Compound	Symmetry	Method	Result
Ba2GaPd4Sn	P21/m, No. 11	r2SCAN+rVV10	density 8.24 g/cm³; energy above competing phases 64 meV/atom; cohesive energy 4.29 eV/atom; states at Fermi level 0.46 per eV per atom
F3Na4O2Sc	C2/m, No. 12	r2SCAN meta-GGA	formation energy -2.95 eV/atom
MnO6Sr2Te	Fm-3m, No. 225	DFT (PBE)	magnetisation μ0M in PBE 0.00 T
Rb2SnAs2	Ibam	r2SCAN meta-GGA	density 3.96 g/cm³; energy above competing phases -32 meV/atom; cohesive energy 2.65 eV/atom